First-principles data

r²SCAN predicts that FeGa2S4 (iron thiogallate) [I-42m] (T = 600 K) has a lattice thermal conductivity along the a axis of 7.7 W/(m·K), a lattice thermal conductivity along [010] of 7.7 W/(m·K) and a phonon thermal conductivity parallel to c of 6.7 W/(m·K).